DFT results

Task: estimate the r2SCAN+rVV10 result for a (0001) slab in vacuum with 4 cation layers cleaved from bulk wurtzite GaN (space group P6_3mc) (bare, faces named by its polarization as cut) (remark: not checked against measurements; the film left that phase as it relaxed, and what it became depends on the search).
Answer: average bond length of 3-fold coordinated N at the positive polar surface 1.84 Å and mean net Bader charge of N coordinated to 3 metal atoms at the positive polar face -1.63 e

Task: estimate the r2SCAN+rVV10 result for a free-standing (0001) film of 2 cation layers cut from wurtzite (P63mc) AlN (2×2 cell, with 1 × (N³⁻ added on the positive face and N³⁻ taken off on the negative face) per 33 Å² cell, faces named by its polarization as cut) (remark: not checked against measurements; the film left that phase as it relaxed, and what it became depends on the search; the phase may yet survive in DFT).
Answer: mean M–(μ_3-N) bond distance on the face with negative bound charge 1.80 Å, average partial charge (Bader) of N with cation coordination number 3 at the negative polar surface -2.32 e, mean M–(μ_4-N) bond distance on the face with negative bound charge 1.90 Å and average partial charge (Bader) of N with cation coordination number 4 at the negative polar surface -2.36 e